crystal, space group, theory, ΔE_f [eV atom⁻¹]
hexagonal K3SeS2, P-62m, r²SCAN+rVV10, -1.11
SrBe2As2, P-3m1, GGA-PBE, -0.58